TlI7 (P2/m) / DFT-HSE06 / computed min. direct gap 1.42 eV
strontium cerate (Pnma) / DFT-HSE06 / computed min. direct gap 4.22 eV
Tl2PtI4 (P21/c) / DFT-HSE06 / computed min. direct gap 2.08 eV
RbLaTiO4 (P4/nmm) / r2SCAN+rVV10 / computed min. direct gap 3.00 eV